Simulation summary

crystal, symmetry, method, result, measured
BaAuGaSe₃, "C222₁, No. 20", r²SCAN, ρ 6.26 g/cm3; formation energy with respect to competing phases 46 meV atom⁻¹; cohesive energy per atom 3.77 eV per atom, -
TaMoFe₄GaGe, "P4/mmm, No. 123", r²SCAN, ρ 10.24 g/cm3; formation energy with respect to competing phases 144 meV atom⁻¹; cohesive energy per atom 4.91 eV per atom; density of states at the Fermi energy 0.41 per eV per atom, -
BaNiInO₄, "P1̄, No. 2", r²SCAN+U, ρ 6.56 g/cm3; formation energy with respect to competing phases 165 meV atom⁻¹, -
Au2RuO5, Cmmm, r²SCAN, ρ 8.13 g/cm3; formation energy with respect to competing phases 45 meV atom⁻¹; cohesive energy per atom 3.91 eV per atom; density of states at the Fermi energy 0.21 per eV per atom, -
Sc2CdGa, Fm-3m, r²SCAN, ρ 5.60 g/cm3; cohesive energy per atom 3.47 eV per atom; density of states at the Fermi energy 0.714 per eV per atom, -
Nb₃Ag₅, "P1̄, No. 2", r²SCAN, ρ 9.67 g/cm3; formation energy with respect to competing phases 15 meV atom⁻¹; cohesive energy per atom 4.19 eV per atom; density of states at the Fermi energy 0.67 per eV per atom, -
TiPtCu₂, "Pmmn, No. 59", r²SCAN, ρ 11.36 g/cm3; formation energy with respect to competing phases 20 meV atom⁻¹; cohesive energy per atom 5.03 eV per atom; density of states at the Fermi energy 0.59 per eV per atom, -
BiInWSe5, P3, r²SCAN+rVV10, ρ 7.17 g/cm3; formation energy with respect to competing phases 52 meV atom⁻¹; cohesive energy per atom 3.91 eV per atom, -
Fe₃Ge, "Pmmn, No. 59", r²SCAN, ρ 8.08 g/cm3; cohesive energy per atom 4.47 eV per atom; density of states at the Fermi energy 0.471 per eV per atom, -
Ta₂Zn₄N, "P3, No. 143", GGA-PBEsol, ρ 11.13 g/cm3; density of states at the Fermi energy 0.28 per eV per atom, -
hexagonal antiperovskite Ba3SbN, P63/mmc, r²SCAN, ρ 5.46 g/cm3; formation energy with respect to competing phases -123 meV atom⁻¹; cohesive energy per atom 3.78 eV per atom, -
half-Heusler TiNiGe, "F4̄3m, No. 216", r²SCAN, ρ 6.71 g/cm3; formation energy with respect to competing phases -140 meV atom⁻¹; cohesive energy per atom 5.15 eV per atom, "TiNiGe (NiTiSi type, Pnma): density 7.11 g/cm³ (293 K, X-ray density, X-ray diffraction)"
LiZn2ScS4, P3m1, r²SCAN+rVV10, ρ 3.47 g/cm3; formation energy with respect to competing phases 17 meV atom⁻¹; cohesive energy per atom 4.18 eV per atom, -
YVCo₃, "I4̄m2, No. 119", r²SCAN, ρ 6.87 g/cm3; formation energy with respect to competing phases 171 meV atom⁻¹; cohesive energy per atom 4.57 eV per atom; density of states at the Fermi energy 0.91 per eV per atom, -
Ti9N, Cmmm, r²SCAN, ρ 4.67 g/cm3; formation energy with respect to competing phases 17 meV atom⁻¹; cohesive energy per atom 5.12 eV per atom; density of states at the Fermi energy 0.46 per eV per atom, -
FeGa₃N₄, "P3m1, No. 156", r²SCAN, ρ 5.86 g/cm3; formation energy with respect to competing phases 34 meV atom⁻¹; cohesive energy per atom 4.54 eV per atom, -
CuPI5, P-1, r²SCAN+rVV10, ρ 4.75 g/cm3; formation energy with respect to competing phases 32 meV atom⁻¹; cohesive energy per atom 2.22 eV per atom; density of states at the Fermi energy 0.58 per eV per atom, -
BaMgVF₆, "Cccm, No. 66", r²SCAN+U, ρ 4.11 g/cm3; formation energy with respect to competing phases 21 meV atom⁻¹, -
MnRh, "Pm3̄m, No. 221", r²SCAN+rVV10, ρ 9.57 g/cm3; formation energy with respect to competing phases -90 meV atom⁻¹; cohesive energy per atom 5.04 eV per atom; density of states at the Fermi energy 0.74 per eV per atom, -
NiPd₂Ag₂, "R3̄m, No. 166", r²SCAN, ρ 10.70 g/cm3; formation energy with respect to competing phases 63 meV atom⁻¹; cohesive energy per atom 3.72 eV per atom; density of states at the Fermi energy 0.58 per eV per atom, -
CrAs, P63/mmc, r²SCAN+rVV10, ρ 6.38 g/cm3; cohesive energy per atom 3.81 eV per atom; density of states at the Fermi energy 0.32 per eV per atom, "CrAs (B31 (MnP type), Pnma): density 6.81 g/cm³"
LaHfO₂(AsO₄), "C2/c, No. 15", r²SCAN+rVV10, ρ 7.19 g/cm3; formation energy with respect to competing phases 44 meV atom⁻¹; cohesive energy per atom 6.47 eV per atom, -
IrAlH₆, "P312, No. 149", r²SCAN, ρ 4.54 g/cm3; formation energy with respect to competing phases 29 meV atom⁻¹; cohesive energy per atom 3.32 eV per atom, -
Mg₅P₃I, "Pmma, No. 51", r²SCAN, ρ 2.47 g/cm3; formation energy with respect to competing phases 112 meV atom⁻¹; cohesive energy per atom 3.00 eV per atom, -